Calculated properties

1. SnCuO2, sheet, -1.2% uniaxial strain in its plane, at right angles to a shortest lattice vector: PBE nearest-neighbor distance averaged over all atoms 2.022 Å, geometric thickness (center to center of the outermost atoms) 1.552 Å, shortest O–neighbor distance in the first coordination shell 1.938 Å, longest center-to-vertex distance in the O coordination polyhedron 1.965 Å, transverse in-plane strain ε$_{trans}$ 0.604 %
2. Ag6InSn (P4/mmm), +3% biaxial strain in the (001) plane: LDA cell volume per atom 17.4 Å³/atom
3. NiBrI, freestanding sheet: PET-OMat-S (machine-learned potential) lowest optical-branch frequency at the BZ center (negative for an imaginary mode) 81.67 1/cm
4. MoWS$_2$Se$_2$ (#8): PBE+D3(BJ) harmonic mean of the directional hole effective masses 0.767 m0
5. TaAl (P4/mmm): PET-OMat-S (machine-learned potential) lowest optical-branch frequency at the BZ center (negative for an imaginary mode) 214.3 1/cm
6. Ni$_2$Pd$_2$SiGe$_3$ (#6): MACE-MPA-0 (machine-learned potential) ΔE$_f$ -0.40 eV atom⁻¹
7. Tl$_2$Cs$_2$Br$_3$F$_3$ (#160): HSE06 theoretical min. direct gap 3.189 eV
8. Ca2ZnO2Cl2 (I4/mmm), at 5 GPa: PBEsol effective mass of electrons 0.70 m0